DFT results

formula & symmetry & method & formation energy [eV/atom] \\
\hline
Ba3AlSi2 & P2_1/c, monoclinic & r2SCAN meta-GGA & -0.38 \\
TiTaRh & C2/m & r2SCAN meta-GGA & -0.50 \\